First-principles data

Formula  Symmetry  Case  Method  Remark  Result
AgBiMo2O8 (silver bismuth molybdenum oxide)  #82  substitutional vanadium on the Mo site (site 1 of 2), 1 in 4  PBEsol  -  total spin magnetic moment of the cell 1 μB; maximum local spin moment 0.222 μB
In5Al2N7 (indium aluminum nitride)  #5  point defect V_{In}× (site 1 of 3), 28-atom cell  PBEsol  -  total spin magnetic moment of the cell 3 μB; maximum local spin moment 0.464 μB
MnTiSe3 (manganese titanium selenide)  #1  point defect V_{Ti}×, 30-atom cell  HSEsol  -  total spin magnetic moment of the cell 0.990 μB; maximum local spin moment 4.150 μB
MgGeN2  #156  point defect Ge_{Mg}×, 36-atom cell  PBE  doubtful  total spin magnetic moment of the cell 0.245 μB; maximum local spin moment 0.022 μB
HfC (hafnium carbide)  #186  point defect N_{C} (site 1 of 2), 25% N  TPSS  doubtful  total spin magnetic moment of the cell 0.028 μB; maximum local spin moment 0.002 μB
HfZrO4 (hafnium zirconium oxide)  #115  point defect Bi_{Zr}, 1 in 4  PBE  -  total spin magnetic moment of the cell 1 μB; maximum local spin moment 0.164 μB
WMoTe4 (tungsten molybdenum telluride)  #187  point defect P_{Te} (next to 3 Mo), 1 in 16  r2SCAN  doubtful: the moment doesn't fit the electron count, so bands are partly filled on this k-mesh  total spin magnetic moment of the cell 0.699 μB; maximum local spin moment 0.126 μB
tetragonal ZrO2  -  point defect Ta_{Zr}, 1 in 8  PBE  -  total spin magnetic moment of the cell 0.949 μB; maximum local spin moment 0.319 μB
In2AlAs2Sb  #156  point defect Mg_{In} (next to 3 As and 1 Sb), under -1.6% of biaxial strain in the (0001) plane (on the ordered crystal's own axes), 25% Mg  PBEsol  doubtful  total spin magnetic moment of the cell 0.207 μB; maximum local spin moment 0.050 μB
GeSSe  -  neutral S vacancy in a sheet, 36-atom cell  PBE+D3(BJ)  -  total spin magnetic moment of the cell 0.000 μB; maximum local spin moment 0.000 μB
MgCdSe2 (magnesium cadmium selenide)  #156  point defect P_{Se} (next to 1 Cd and 3 Mg), 5.56% P  PBE  doubtful  total spin magnetic moment of the cell 0.497 μB; maximum local spin moment 0.097 μB
thiogallate-type CdAl2S4  -  point defect In_{Cd}, 1 in 5  PBEsol  -  total spin magnetic moment of the cell 0.926 μB; maximum local spin moment 0.189 μB
RbCaF3  Pm-3m  neutral Rb vacancy, 40-atom cell  LDA  -  total spin magnetic moment of the cell 0.963 μB
willemite-II Si3N4  -  point defect O_{N}, 6.25% O  HSEsol  doubtful  total spin magnetic moment of the cell 0.000 μB; maximum local spin moment 0.000 μB
Sc2In2GaN5 (scandium indium gallium nitride)  #160  point defect V_{In}× (site 2 of 2), 30-atom cell  PBEsol  doubtful: the moment doesn't fit the electron count, so bands are partly filled on this k-mesh  total spin magnetic moment of the cell 1.948 μB; maximum local spin moment 0.380 μB
Mg2CdZn2O5 (magnesium cadmium zinc oxide)  #8  point defect V_{Zn}× (site 1 of 2), 30-atom cell  r2SCAN+D4  -  total spin magnetic moment of the cell 2 μB; maximum local spin moment 0.370 μB
MnBi2Se2Te2  #1  point defect S_{Se} (next to 3 Bi), 1 in 8  B3LYP  -  total spin magnetic moment of the cell 0.000 μB; maximum local spin moment 4.385 μB
MgZn2O3 (magnesium zinc oxide)  #186  point defect Mn_{Zn} (site 2 of 2), 1 in 12  WC  -  total spin magnetic moment of the cell 5 μB; maximum local spin moment 4.463 μB
SiO2  C2  Al substituting for Si (site 2 of 4), 12.5% Al  LDA  -  total spin magnetic moment of the cell 1 μB; maximum local spin moment 0.117 μB
YOCl  P4/nmm  neutral Y vacancy, 24-atom cell  PBEsol  -  total spin magnetic moment of the cell 3 μB; maximum local spin moment 0.387 μB
Si3Ge3N8  Pm  Se substituting for N (site 2 of 8), 6.25% Se  r2SCAN  -  total spin magnetic moment of the cell 1 μB; maximum local spin moment 0.252 μB
Ga4Se3S  #156  point defect V_{Ga}× (site 1 of 8), 48-atom cell  rev-vdW-DF2  doubtful  total spin magnetic moment of the cell 0.001 μB; maximum local spin moment 0.000 μB
BiSbSeTe2  -  point defect Zn_{Sb} in a sheet, 25% Zn  PBEsol  doubtful: the moment doesn't fit the electron count, so bands are partly filled on this k-mesh  total spin magnetic moment of the cell 0.699 μB; maximum local spin moment 0.046 μB
WMo3S5Se3  #8  point defect Sb_{Mo} (site 1 of 3), 1 in 6  PBE0  -  total spin magnetic moment of the cell 1 μB; maximum local spin moment 0.357 μB
Sc2InN3 (scandium indium nitride)  #12  point defect V_{In}×, 36-atom cell  PBE  doubtful  total spin magnetic moment of the cell 0.400 μB; maximum local spin moment 0.098 μB
galaxite (MnAl2O4)  -  point defect Fe_{Mn}, 1 in 8  r2SCAN  -  total spin magnetic moment of the cell 1 μB; maximum local spin moment 3.946 μB
HfVO4 (hafnium vanadium oxide)  #31  point defect Sb_{V}, 1 in 4  PBE+U  -  total spin magnetic moment of the cell 4 μB; maximum local spin moment 1.530 μB
MnSe (manganese selenide)  #164  point defect V_{Se}×, 36-atom cell  LAK  -  total spin magnetic moment of the cell 0.000 μB; maximum local spin moment 4.332 μB
ilmenite-type LiTaO3  R-3  neutral Li interstitial, 40-atom cell  PBE  -  total spin magnetic moment of the cell 0.999 μB; maximum local spin moment 0.206 μB
LiNbO3-type MgSiO3  -  point defect F_{O}, 1 in 24  PBE  -  total spin magnetic moment of the cell 0.999 μB; maximum local spin moment 0.320 μB
YGaN2 (yttrium gallium nitride)  #115  point defect V_{Ga}×, 32-atom cell  PBEsol  doubtful: the moment doesn't fit the electron count, so bands are partly filled on this k-mesh  total spin magnetic moment of the cell 2.848 μB; maximum local spin moment 0.241 μB
AlS (aluminum sulfide)  -  point defect Cd_{Al} in a sheet, 1 in 18  r2SCAN  doubtful  total spin magnetic moment of the cell 1 μB